{"compound": "Fe3ZnSb12", "space_group": "R-3, no. 148", "method": "r2SCAN", "average Bader volume of Fe [Å^3]": 13.7, "average Bader volume of Zn [Å^3]": 15.7, "average Bader volume of Sb [Å^3]": 28.5}
{"compound": "BaSr14Ca", "space_group": "P4/mmm", "method": "r2SCAN", "average Bader volume of Ba [Å^3]": 52.5, "average Bader volume of Sr [Å^3]": 53.7, "average Bader volume of Ca [Å^3]": 82.7}
{"compound": "MgNiB4", "space_group": "Cmmm", "method": "r2SCAN", "average Bader volume of Mg [Å^3]": 5.0, "average Bader volume of Ni [Å^3]": 9.7, "average Bader volume of B [Å^3]": 9.3}
{"compound": "Sc12HfAl3", "space_group": "P4/mmm", "method": "r2SCAN", "average Bader volume of Sc [Å^3]": 16.6, "average Bader volume of Hf [Å^3]": 44.4, "average Bader volume of Al [Å^3]": 36.9}
{"compound": "InGaRhS4", "space_group": "Imma, no. 74", "method": "r2SCAN", "average Bader volume of In [Å^3]": 14.6, "average Bader volume of Ga [Å^3]": 15.7, "average Bader volume of Rh [Å^3]": 14.6, "average Bader volume of S [Å^3]": 23.4}
{"compound": "Fe2AlCl8", "space_group": "C2/m, no. 12", "method": "r²SCAN+U+rVV10", "average Bader volume of Fe [Å^3]": 12.0, "average Bader volume of Al [Å^3]": 4.2, "average Bader volume of Cl [Å^3]": 30.5}
{"compound": "PdO2 (palladium(IV) oxide)", "space_group": "R-3m, no. 166", "method": "r²SCAN+rVV10", "average Bader volume of Pd [Å^3]": 11.2, "average Bader volume of O [Å^3]": 11.5}
{"compound": "K4RuH6", "space_group": "R-3c", "method": "r2SCAN", "average Bader volume of K [Å^3]": 23.6, "average Bader volume of Ru [Å^3]": 18.4, "average Bader volume of H [Å^3]": 12.8}
{"compound": "NiCoO3", "space_group": "P-1", "method": "r²SCAN+U", "average Bader volume of Ni [Å^3]": 8.3, "average Bader volume of Co [Å^3]": 6.7, "average Bader volume of O [Å^3]": 10.2}
{"compound": "CaMg4Si3", "space_group": "P4/mmm", "method": "r2SCAN", "average Bader volume of Ca [Å^3]": 15.6, "average Bader volume of Mg [Å^3]": 7.0, "average Bader volume of Si [Å^3]": 42.4}
{"compound": "AlGe", "space_group": "Cmc21, no. 36", "method": "r2SCAN", "average Bader volume of Al [Å^3]": 9.6, "average Bader volume of Ge [Å^3]": 33.5}
{"compound": "Ca2CuGa2", "space_group": "C2/m", "method": "r2SCAN", "average Bader volume of Ca [Å^3]": 15.1, "average Bader volume of Cu [Å^3]": 21.3, "average Bader volume of Ga [Å^3]": 29.3}
{"compound": "Y2Mg2In", "space_group": "R-3m", "method": "r2SCAN", "average Bader volume of Y [Å^3]": 21.8, "average Bader volume of Mg [Å^3]": 23.5, "average Bader volume of In [Å^3]": 43.5}
{"compound": "CsK2ScI6", "space_group": "R3, no. 146", "method": "r²SCAN+rVV10", "average Bader volume of Cs [Å^3]": 40.8, "average Bader volume of K [Å^3]": 23.3, "average Bader volume of Sc [Å^3]": 11.6, "average Bader volume of I [Å^3]": 57.0}
{"compound": "SmMg2H7", "space_group": "P41212, no. 92", "method": "r2SCAN", "average Bader volume of Sm [Å^3]": 16.7, "average Bader volume of Mg [Å^3]": 5.4, "average Bader volume of H [Å^3]": 8.9}
{"compound": "La3PdZn2", "space_group": "P4/mmm, no. 123", "method": "r2SCAN", "average Bader volume of La [Å^3]": 24.5, "average Bader volume of Pd [Å^3]": 28.3, "average Bader volume of Zn [Å^3]": 26.7}
{"compound": "Zr4Fe2Al5", "space_group": "P2/m", "method": "r2SCAN", "average Bader volume of Zr [Å^3]": 15.9, "average Bader volume of Fe [Å^3]": 17.7, "average Bader volume of Al [Å^3]": 20.1}
{"compound": "Ca2Pt2Ga", "space_group": "C2/c", "method": "r2SCAN", "average Bader volume of Ca [Å^3]": 13.9, "average Bader volume of Pt [Å^3]": 28.6, "average Bader volume of Ga [Å^3]": 20.5}
{"compound": "LiSc2Mg5", "space_group": "I4/mmm, no. 139", "method": "r2SCAN", "average Bader volume of Li [Å^3]": 4.1, "average Bader volume of Sc [Å^3]": 18.9, "average Bader volume of Mg [Å^3]": 27.6}
{"compound": "Nb2Pd3Cu", "space_group": "P4/mmm, no. 123", "method": "r2SCAN", "average Bader volume of Nb [Å^3]": 14.2, "average Bader volume of Pd [Å^3]": 17.1, "average Bader volume of Cu [Å^3]": 11.4}
{"compound": "SrC2O4·H2O", "space_group": "P-1", "method": "r2SCAN", "average Bader volume of Sr [Å^3]": 16.7, "average Bader volume of H [Å^3]": 2.5, "average Bader volume of C [Å^3]": 5.5, "average Bader volume of O [Å^3]": 17.5}
{"compound": "SrMgRh", "space_group": "I4/mmm", "method": "r2SCAN", "average Bader volume of Sr [Å^3]": 22.4, "average Bader volume of Mg [Å^3]": 7.8, "average Bader volume of Rh [Å^3]": 42.8}
{"compound": "monoclinic zirconium(IV) oxide", "space_group": "P21/c, no. 14", "method": "r2SCAN", "average Bader volume of Zr [Å^3]": 10.0, "average Bader volume of O [Å^3]": 12.7}
{"compound": "HfZnAl4", "space_group": "Cmmm, no. 65", "method": "r2SCAN", "average Bader volume of Hf [Å^3]": 16.5, "average Bader volume of Zn [Å^3]": 16.9, "average Bader volume of Al [Å^3]": 16.3}